Computed values

rev-vdW-DF2 run on the reaction Ru(dmbd)* + O* → Ru* + CH3C(CH2)C(CH2)(CH3)O* on Ru(10-11), dmbd: 2,3-dimethylbutadiene (remark: the saddle is only one stage's, and another may be higher; DFT didn't follow the whole path) finished: Ru–C distance in the transition state, breaking bond = 3.63 Å, length of the forming C-O bond in the transition state = 1.50 Å, TS imaginary mode frequency with a frozen slab (absolute value) = 46 cm-1, net charge on the adsorbate at the saddle point (Bader partitioning) = -1.05 e, ZPE correction to the forward barrier = 0.00 eV